B2AsSb [P-4m2], -2% biaxial strain in the (001) plane by r2SCAN meta-GGA → ΔE vs. the undeformed cell 10.93 meV per atom, mean in-plane stress (negative in compression) -5.647 GPa
GeSSe [No. 156], under uniaxial strain of -0.5% in the [1-100] direction by PBE+D3(BJ) → ΔE vs. the undeformed cell 0.180 meV per atom, applied uniaxial stress (σ > 0 for tension) -0.445 GPa
RuNbO4 (ruthenium niobium oxide) [No. 65], +2.4% isotropic strain within the (001) plane by MACE-MPA-0 (machine-learned potential) → ΔE vs. the undeformed cell 9.121 meV per atom, mean in-plane stress (negative in compression) 5.162 GPa
SnGe (tin germanide) [No. 156], -3.6% [0001] uniaxial strain, lateral dimensions fixed by DFT (PBEsol) (remark: doubtful) → ΔE vs. the undeformed cell 13.29 meV per atom
SnSi2O6 [No. 5], -2.4% isotropic strain within the (001) plane by SevenNet-0+D3(BJ) (machine-learned potential) → ΔE vs. the undeformed cell 3.317 meV per atom, mean in-plane stress (negative in compression) -1.646 GPa
YSc2AlN4 (yttrium scandium aluminum nitride) [No. 119], -1.5% isotropic strain within the (001) plane by PET-OMat-S (machine-learned potential) → ΔE vs. the undeformed cell 6.417 meV per atom, mean in-plane stress (negative in compression) -5.977 GPa
ZrTa4C5 (zirconium tantalum carbide) [No. 12], +2.4% isotropic strain within the (001) plane by PET-OMat-S (machine-learned potential) → ΔE vs. the undeformed cell 24.00 meV per atom, mean in-plane stress (negative in compression) 13.41 GPa
HfTi4N5 (hafnium titanium nitride) [No. 166], +2% isotropic strain within the (0001) plane by GFN1-xTB (tight binding) → ΔE vs. the undeformed cell 10.29 meV per atom, mean in-plane stress (negative in compression) 7.446 GPa
NiTi [P21/m], -4.5% biaxial strain in the (010) plane, other dimensions held by MEAM (force field) (remark: doubtful: it relaxed to a cell whose proportions differ from the given one's by over 8%) → ΔE vs. the undeformed cell 53.21 meV per atom, mean in-plane stress (negative in compression) -14.98 GPa
TiCoNiSi6 (titanium cobalt nickel silicide) [No. 107], under uniaxial strain of +1.5% in the [100] direction by CHGNet 0.3.0 (machine-learned potential) → ΔE vs. the undeformed cell 0.913 meV per atom, applied uniaxial stress (σ > 0 for tension) 1.348 GPa
W3MoO12 (tungsten molybdenum oxide) [No. 38], under uniaxial strain of -2.4% in the [010] direction by DFT (PBE) → ΔE vs. the undeformed cell 5.664 meV per atom, applied uniaxial stress (σ > 0 for tension) -5.095 GPa
Ni4AgCuSn2 [P4/mmm], -3% biaxial strain in the (100) plane by SevenNet-l3i5 (machine-learned potential) → ΔE vs. the undeformed cell 15.28 meV per atom, mean in-plane stress (negative in compression) -6.165 GPa
WMoS3Te [P3m1], +3% biaxial strain in the (0001) plane, other dimensions held by DFT-LDA → ΔE vs. the undeformed cell 25.92 meV per atom, mean in-plane stress (negative in compression) 7.324 GPa
Fe2Co2Ni [R3m], -4.5% biaxial strain in the (0001) plane by SevenNet-0 (machine-learned potential) → ΔE vs. the undeformed cell -46.98 meV per atom, mean in-plane stress (negative in compression) -1.897 GPa
In2GaS3 [Immm], +0.75% biaxial strain in the (001) plane by PET-OMat-S (machine-learned potential) → ΔE vs. the undeformed cell 0.649 meV per atom, mean in-plane stress (negative in compression) 0.623 GPa
Ti2AgIn intermetallic [No. 99], under uniaxial strain of +1% in the [100] direction by PET-OMat-S (machine-learned potential) → ΔE vs. the undeformed cell 0.053 meV per atom, applied uniaxial stress (σ > 0 for tension) 0.124 GPa
cubic TiS2, (001) plane strained biaxially by +2.25%, remaining dimensions unchanged by DFT (PBE) → ΔE vs. the undeformed cell 5.564 meV per atom, mean in-plane stress (negative in compression) 2.188 GPa
GaAlBi2 [P3m1], -4.5% uniaxial strain along [0001] by PET-OMat-S (machine-learned potential) → ΔE vs. the undeformed cell 14.19 meV per atom, applied uniaxial stress (σ > 0 for tension) -2.942 GPa
LiNbO3 (lithium niobium oxide) [No. 12], -1% isotropic strain within the (001) plane by DFT (PBE) → ΔE vs. the undeformed cell 1.928 meV per atom, mean in-plane stress (negative in compression) -2.223 GPa
ZrSnSi2O8 [Immm], -4.5% biaxial strain in the (001) plane, other dimensions held by rigid-ion Morse (force field) → ΔE vs. the undeformed cell 114.8 meV per atom, mean in-plane stress (negative in compression) -44.54 GPa
Al4P3As [No. 160], under uniaxial strain of -1% in the [1-100] direction by SevenNet-l3i5 (machine-learned potential) → ΔE vs. the undeformed cell 0.708 meV per atom, applied uniaxial stress (σ > 0 for tension) -1.060 GPa
alpha-SnO [P4/nmm], -1% biaxial strain in the (001) plane by rVV10 → ΔE vs. the undeformed cell 1.840 meV per atom, mean in-plane stress (negative in compression) -1.593 GPa
CuPt-ordered InGaSb2, -0.75% isotropic strain within the (0001) plane by DFT (PBE) → ΔE vs. the undeformed cell 1.098 meV per atom, mean in-plane stress (negative in compression) -0.671 GPa
Mg2Cd2HgSe5 (magnesium cadmium mercury selenide) [No. 156], (11-20) plane strained biaxially by +3%, remaining dimensions unchanged by MACE-MPA-0 (machine-learned potential) → ΔE vs. the undeformed cell 14.27 meV per atom, mean in-plane stress (negative in compression) 2.465 GPa
CdZn3S2Te2 [No. 115], -0.8% isotropic strain within the (001) plane by DFT (PBE) → ΔE vs. the undeformed cell 0.844 meV per atom
AlTaO4 (aluminum tantalum oxide) [No. 119], -2% isotropic strain within the (001) plane by r2SCAN meta-GGA → ΔE vs. the undeformed cell 11.82 meV per atom, mean in-plane stress (negative in compression) -7.971 GPa
Mg2CdO3 [Immm], +1.5% biaxial strain in the (001) plane by PET-OMat-S+D3(BJ) (machine-learned potential) → ΔE vs. the undeformed cell 4.401 meV per atom, mean in-plane stress (negative in compression) 4.235 GPa
LaBiAl2O6 (lanthanum bismuth aluminum oxide) [No. 132], -1% isotropic strain within the (001) plane by PET-OMat-S (machine-learned potential) → ΔE vs. the undeformed cell 2.120 meV per atom, mean in-plane stress (negative in compression) -3.132 GPa
HfTiW2Mo2 intermetallic [No. 44], +1% isotropic strain within the (001) plane by SevenNet-l3i5 (machine-learned potential) → ΔE vs. the undeformed cell 2.131 meV per atom, mean in-plane stress (negative in compression) 1.889 GPa
Hf3TiO8 (hafnium titanium oxide) [No. 71], (001) plane strained biaxially by +2.25%, remaining dimensions unchanged by PET-OMAD-S (machine-learned potential) → ΔE vs. the undeformed cell 21.42 meV per atom, mean in-plane stress (negative in compression) 12.17 GPa
TiTaGe2 (titanium tantalum germanide) [No. 25], +2% isotropic strain within the (100) plane by DFT (PBEsol) (remark: doubtful) → ΔE vs. the undeformed cell 8.844 meV per atom
PbSn4Se5 (lead tin selenide) [No. 139], under uniaxial strain of +2.25% in the [100] direction by vdW-DF-C09 → ΔE vs. the undeformed cell 2.165 meV per atom, applied uniaxial stress (σ > 0 for tension) 1.073 GPa